According to DFT (PBEsol), the P_Ru^0 defect in RuFeP2 [Pmc2_1] (32-atom simulation cell, with respect to the elemental phases) has a formation enthalpy of 3.37 eV.
At the HLE17 level, BeZnTe2(0 1 0) surface [Pna2_1] (12.4 Å thick) shows an electron affinity (EA) of 3.79 eV.
At the DFT (PBEsol) level, BeCdSe2(1 1 0) surface [I-42d] (8.0 Å thick) shows a calculated Eg (direct) of 2.237 eV.
According to DFT (PBEsol), the Ag_In defect in La2Fe2In [P4/mbm] (1 out of 6) has a density of states within about 0.4 eV of the Fermi energy of 1.015 states/eV per atom, a spin polarisation in the vicinity of the Fermi level of -29.13 %, a net μ_spin per cell of 18.82 μ_B and a maximum local spin moment of 1.844 μ_B.
According to r²SCAN+SOC, WRu4Al3 [I4/mmm] has a density of states within about 0.2 eV of the Fermi energy of 0.301 states/eV per atom.
At the hybrid DFT (HSE06) level, Hf3N(10-10) surface [R-3c] (8.0 Å thick) shows an electron work function of 3.16 eV.
At the DFT (r2SCAN) level, the Si_i^0 defect in Y8SiTe3Se3 [R-3m] (simulation box of 30 atoms) shows a maximum displacement of a host atom from its unrelaxed position of 4.140 angstrom.
According to DFT (PBEsol), the Ga_Zn defect in Cu3Zn [I4/mmm] (1 out of 9) has a density of states within about 0.4 eV of the Fermi energy of 0.288 states/eV per atom.
According to hybrid DFT (HSE06), a film with its surfaces parallel to the (110) planes of MnAu2Zn (ca. 9 Å thick) has an electron work function of 4.55 eV.
At the DFT (PBEsol) level, the B_i^0 defect in V2Ru [I4/mmm] (supercell size: 27 atoms, chemical potential limit: Ru-rich) shows a formation enthalpy of 1.84 eV.
At the DFT (r2SCAN) level, ScNi9In2 [R-3m] shows a density of states within about 0.4 eV of the Fermi energy of 0.925 states/eV per atom, a spin polarisation in the vicinity of the Fermi level of -39.62 % and a maximum local spin moment of 0.473 μ_B.
According to DFT-LDA, the (100) surface of NpAsS [P4/nmm] (5.7 Å film) has a density of states within about 0.2 eV of the Fermi energy of 2.433 states/eV per atom, a spin polarisation in the vicinity of the Fermi level of 98.33 % and a maximum local spin moment of 3.158 μ_B.